{"formula": "monoclinic HfO2", "sg": "P21/c", "case": "Y on Hf's site next to interstitial Cu, charge +1, spin 1/2, about C1 symmetry, nucleus: O with 1 Cu at 1.91 Å and 3 Hf at 2.13 to 2.19 Å, 1.91 Å from the atom with the most spin", "xc": "PBEsol on HSE06 geometries", "¹⁷O isotropic hyperfine coupling constant [MHz]": -27.0, "anisotropic ¹⁷O hyperfine coupling constant b (A∥ = a + 2b) [MHz]": -19.1, "¹⁷O quadrupole coupling constant [MHz]": -3.59, "Voronoi atomic spin population ρ [electrons]": 0.114}
{"formula": "theta-Al2O3", "sg": "C2/m, #12", "case": "pair made of a nitrogen-for-oxygen substitution and a gallium-for-aluminum substitution (N_O–Ga_Al), charge 0, spin 1/2, on the Al site with 4 O at a mean 1.77 Å and the O site with 3 Al at a mean 1.79 Å, about C1 symmetry, nucleus: O with 3 Al at 1.75 to 1.88 Å, 2.85 Å from the atom with the most spin", "xc": "DD-PBE0 on HSE06 geometries", "¹⁷O isotropic hyperfine coupling constant [MHz]": -2.54, "anisotropic ¹⁷O hyperfine coupling constant b (A∥ = a + 2b) [MHz]": -2.25, "¹⁷O quadrupole coupling constant [MHz]": 3.02, "Voronoi atomic spin population ρ [electrons]": 0.011}
{"formula": "baddeleyite (ZrO2)", "case": "pair made of a gallium-for-zirconium substitution and a gallium-for-zirconium substitution (Ga_Zr–Ga_Zr), charge -1, spin 1/2, about C1 symmetry, nucleus: O with 2 Zr at 2.02 to 2.04 Å and 1 Ga at 2.07 Å, 2.56 Å from the atom with the most spin", "xc": "PBEsol on HSE06 geometries", "remark": "this charge is never the stable one", "¹⁷O isotropic hyperfine coupling constant [MHz]": -5.72, "anisotropic ¹⁷O hyperfine coupling constant b (A∥ = a + 2b) [MHz]": -11.7, "¹⁷O quadrupole coupling constant [MHz]": -0.97, "Voronoi atomic spin population ρ [electrons]": 0.073}